Computed values

formula & space group & functional & result \\
\hline
Y$_{2}$Ag$_{3}$In & No. 69 & DFT (r2SCAN) & bulk resistivity times mean free path along the axis where the product is largest 20.4 ×10⁻¹⁶ Ω m² \\
CaLaNi2As2 & P-3m1 & DFT (r2SCAN) & real part of the relative permittivity at 633 nm 3.9; imaginary permittivity ε″ at 633 nm 13 \\
TlPaSiO$_{5}$ & No. 15 & DFT (r2SCAN) & mean atomic volume 16.0 Å3/atom \\
Mg$_{2}$Be$_{3}$(PO$_{4}$)$_{3}$(OH)·6H$_{2}$O & No. 173 & DFT (r2SCAN) & VB1–VB2 splitting 0.00 eV \\